Simulation summary

Task: estimate the RPBE//r2SCAN+rVV10 result for the etch step (*O)SiF3 + NF3(g) → *ONF2 + SiF4(g) (NF3 breaking the last Si-O back bond; once the site has reacted with 2 HF) on a-SiO<sub>2</sub> with F at an areal density of 4.1 × 10¹⁴ cm⁻² (at the Si that starts bonded to F at 1.56, F at 1.57, F at 1.57 and O at 1.60 Å, whose 1.60 Å bond breaks, 1.45 nm² cell) (remark: not checked against measurements; one patch of a glass that a learned potential made; one site of one small amorphous model; the surface is metastable, as it has a lower form).
Answer: reactant adsorption energy (negative if bound) 0.17 eV and energy of the separated products relative to the separated reactants -0.61 eV

Q: What does RPBE//r2SCAN+rVV10 give for the etch step Br2(g) → Br (on a further Ge) + Br (on the site's own Ge), with the surface's Ge-Ge and Ge-Ge parted, and Ge-H formed (the first reaction of Br2 near the Ge-Ge chain bond of (*Ge)(*GeH)2GeH) on (110) surface of germanium with every outermost atom terminated by a single hydrogen atom (1.36 nm² cell) (remark: not checked against measurements)?
A: The reactant adsorption energy (negative if bound) is -0.05 eV and the energy of the product state with respect to the non-interacting reactants is -0.34 eV.

Q: What does HSE06-D3(BJ)//r2SCAN+rVV10 give for the etch step (*Si)3Si(OH) + HCl(g) → (*Si)2SiCl(OH) + *SiH (HCl breaking the Si-Si back bond) on Si(111), with one OH on each top Si atom (1.15 nm² cell) (remark: not checked against measurements; a proton is already shared or passed in the adsorbed state)?
A: The reactant adsorption energy (negative if bound) is -0.53 eV.